HSE06@PBE run on corderoite (Hg3S2Cl2) (I213), at 4 GPa finished: calculated lowest direct band-gap energy E_dir = 3.079 eV; vs measured: Hg3S2Cl2 (I213) at ambient pressure: optical gap = 3.2 eV
LDA run on ordered Cd₀.₇₅Zn₀.₂₅S (No. 6) finished: calculated lowest direct band-gap energy E_dir = 0.978 eV
r²SCAN run on Al₃As₂Sb (No. 156), (101̄0) plane strained biaxially by +1.5%, remaining dimensions unchanged finished: calculated lowest direct band-gap energy E_dir = 0.984 eV
PBE+D3(BJ) run on ordered In₀.₇₅Ga₀.₂₅Se₀.₅S₀.₅ (No. 160), (0001) in-plane biaxial strain of -1% finished: calculated lowest direct band-gap energy E_dir = 0.788 eV
optB88-vdW run on In3AlSb4 (Pmm2) (remark: doubtful: the gap is so narrow that the bands may be crossed or inverted) finished: calculated lowest direct band-gap energy E_dir = 0.044 eV
LDA run on AlB₇N₈ (No. 187), at a pressure of 6 GPa finished: calculated lowest direct band-gap energy E_dir = 1.993 eV
PBE0@PBE run on PbSiC₂ (No. 160) finished: calculated lowest direct band-gap energy E_dir = 2.279 eV
PBE+D3(BJ) run on CdZnS2 (R3m) finished: calculated lowest direct band-gap energy E_dir = 1.354 eV
GGA-PBEsol run on Cu2CdSiSe4 (I-4), +1.2% biaxial strain in the (001) plane finished: calculated lowest direct band-gap energy E_dir = 0.414 eV
PBE0@PBE run on WMo₂S₆ (No. 8) finished: calculated lowest direct band-gap energy E_dir = 2.147 eV
GLLB-SC run on InAl₄BN₆ (No. 8), at a pressure of 3 GPa finished: calculated lowest direct band-gap energy E_dir = 3.881 eV
GGA-PBEsol run on Na₂PtO₂ (No. 71), (001) in-plane biaxial strain of +1.2% finished: calculated lowest direct band-gap energy E_dir = 1.767 eV
HSE run on AuCl, sheet, -1% biaxial strain in its plane finished: calculated lowest direct band-gap energy E_dir = 3.399 eV
B3LYP run on zinc-blende ZnS (F-43m) finished: calculated lowest direct band-gap energy E_dir = 3.626 eV; vs measured: band gap = 3.84 eV (β, zincblende)
GGA-PBEsol run on CaSiO₃ (No. 167) finished: calculated lowest direct band-gap energy E_dir = 3.870 eV
PBE0@PBE run on K2Te (Fm-3m) finished: calculated lowest direct band-gap energy E_dir = 3.577 eV